Computed values

crystal, space group, case, theory, remark, result
an O vacancy near the interface of amorphous La2O3 on amorphous SiO2, -, "6.0 Å into the amorphous SiO2 from interface 1, at a site bonded to 2 Si, Fermi level at the VBM of amorphous La2O3, against O2 molecules", HISS, one site in one model; not checked against measurements, defect formation energy E_f for q = +2 4.57 eV; defect formation energy E_f for q = +1 5.65 eV; defect formation energy E_f for q = 0 6.00 eV; defect formation energy E_f for q = -1 12.92 eV; defect formation energy E_f for q = -2 17.90 eV
AlAs (aluminum arsenide), "F-43m, cubic", "compressed along the [100] axis, cell otherwise free to relax", r2SCAN, -, transverse strain ε_⊥ orthogonal to [010] and the load under an applied compressive strain of 24% 9.5 %; transverse strain ε_⊥ orthogonal to [010] and the load under an applied compressive strain of 26% 10.3 %; transverse strain ε_⊥ orthogonal to [010] and the load under an applied compressive strain of 28% 11.2 %; transverse strain ε_⊥ orthogonal to [010] and the load under an applied compressive strain of 30% 12.1 %
hexagonal boron nitride, -, "H–C defect pair (H_i–C_N), at the measured lattice, charge -1, spin 1/2, about C3v symmetry, nucleus: B with 3 N at 1.45 Å, 3.32 Å from the atom with the most spin, mean of 3 alike", DD-PBE0 on HSE06 geometries, this charge is never the stable one, isotropic hyperfine parameter a for ¹¹B 2.17 MHz; A_dip(¹¹B) (A∥ = A_iso + 2A_dip) 1.48 MHz; ¹¹B nuclear quadrupole coupling eQV_zz/h 3.65 MHz; integrated spin magnetization in the atom's Voronoi volume 0.021 electrons
ordered Hf0.5Zr0.5O2, "Pc, monoclinic", "W–La defect pair (W_Hf–La_Zr), ordered phase of the alloy, minimum-energy defect configuration at each q", r2SCAN, not checked against measurements, "relaxation volume in charge state +1 with the Fermi level at the valence band maximum 9.9 Å^3; relaxation volume for q = +1, E_F at the CBM 12.0 Å^3; dE_f/dε_∥ ((001) biaxial strain, tension positive, charge state +1, E_F = E_VBM) -195 meV/%; slope of defect formation energy vs. tensile strain, uniaxial stress along [100], charge +1, Fermi level at the valence band edge -87 meV/%"
amorphous In-Ga-Zn-O (In:Ga:Zn = 2:1:1), -, "O atom (neighbours Ga at 1.87 Å (which has 4 O), Ga at 1.88 Å (4 O), Zn at 2.06 Å (4 O), In at 2.35 Å (6 O); 3.94 Å from the defect) at an O vacancy holding one H (charge +1; as H on metal; the missing O was bonded to 1 In and 2 Ga; nearest metals Ga at 1.7 Å, Ga at 2.2 Å, In at 2.3 Å, In at 3.0 Å and Zn at 3.4 Å)", r2SCAN, such values missed their lab check; a learned potential made the glass, C_Q(¹⁷O) -2.65 MHz; η (EFG) 0.52
surface reaction SiH3CH3(ads) → SiH2CH3(ads) + H(ads) on Co/Si-terminated CoSi(100) initially covered with 8.5 Cl adatoms per nm², -, lateral cell area: 1.17 nm², r2SCAN+rVV10//rev-vdW-DF2, the same calculation in rev-vdW-DF2 missed its lab check on clean surfaces' barriers; the surface itself rearranges; the energy of spin polarization is rev-vdW-DF2's; the slab's lower magnetic state isn't used; it binds differently on the clean surface, "change in transition-state energy from the clean surface, with both energies relative to the gas 1.86 eV"
monoclinic hafnium dioxide, -, "Li–Sn defect pair (Li_i–Sn_Hf), charge +1, atom: Li with 5 O at 1.83 to 2.22 Å, 1 Sn at 2.41 Å and 1 Hf at 2.62 Å, part of the defect", PBEsol ΔSCF on r2SCAN geometries, "such values missed their lab check, which had only other elements", Li 1s core-level binding energy shift relative to substitutional Li on the Hf site in charge state -3 1.04 eV
α-Al2O3, R-3c, "Os on Al's site, charge +1, spin 1, about C1 symmetry, nucleus: Al with 6 O at 1.83 to 2.00 Å, 2.87 Å from the atom with the most spin", HSE06, not fully relaxed; the isotropic part lacks core polarization, principal ²⁷Al hyperfine coupling of smallest magnitude 8.10 MHz; principal ²⁷Al hyperfine coupling of second-largest magnitude 8.27 MHz; largest-magnitude principal component of A(²⁷Al) 11.0 MHz